First-principles data

Formula	Functional	Remark	Desorption rate constant at 200 °C, log10(k/s⁻¹)	Desorption rate constant at 300 °C, log10(k/s⁻¹)	Desorption rate constant at 400 °C, log10(k/s⁻¹)
adsorbed SiBr4 on Si-terminated NbSi2(10-12)	detailed balance with unit sticking on r²SCAN+rVV10//rev-vdW-DF2	the same calculation in rev-vdW-DF2 missed its lab check on binding energies	11.8	12.5	13.0